Calculated properties

With DD-RSH-CAM, we obtain for C on As's site in zinc-blende InAs (F-43m) a closest carbon–indium distance, charge state -1 of 2.24 Å and a displacement of C from the lattice site in charge state -1 of 0.01 Å.